First-principles data

| compound | space group | case | theory | remark | highest zone-center phonon frequency [cm-1] |
|---|---|---|---|---|---|
| Ni-Ag compound NiAg | No. 166 | - | LDA | without LO-TO splitting | 264 |
| lead zirconium titanium oxide (Pb3Zr2TiO9) | No. 38 | - | MACE-MPA-0 (machine-learned potential) | without LO-TO splitting | 771 |
| ordered Hg0.5Cd0.5S0.75Se0.25 | No. 156 | - | LDA | without LO-TO splitting | 290 |
| scandium aluminum silicide (Sc3AlSi) | No. 221 | - | LDA | without LO-TO splitting | 491 |
| ordered Li0.8Na0.2F | No. 139 | - | SevenNet-l3i5 (machine-learned potential) | without LO-TO splitting | 522 |
| sodium silver oxide (NaAgO) | No. 111 | - | PBE | without LO-TO splitting | 490 |
| zirconium tin nitride (Zr3Sn3N8) | No. 174 | - | PET-OMAD-S (machine-learned potential) | without LO-TO splitting | 778 |
| SrHfO3 | Imma | +1% uniaxial strain along [100] | PBEsol | without LO-TO splitting | 814 |